Task: estimate the GGA-PBEsol result for zinc replacing platinum (ZnPt) in ZrPtSi₂ in Pmn2₁ (site fraction 1/8).
Answer: mean density of states in a window of roughly ±0.4 eV centred on E_F 0.348 states/eV per atom

In the lab, CuS (P63/mmc) shows a formation enthalpy of -53.1 kJ/mol (covellite, 298.15 K).
Task: estimate the GGA-PBE result for covellite CuS in P63/mmc.
Answer: heat of formation -0.20 eV per atom

Task: estimate the HSE06@PBE result for a sheet of Bi2Te2Se in R-3m (1 layer).
Answer: valence band maximum below the vacuum level 5.66 eV

Task: estimate the PET-OMat-S (machine-learned potential) result for the (10-10) surface of LuF3 in P-3m1 (9.9 Å film).
Answer: surface formation energy 0.39 J m-2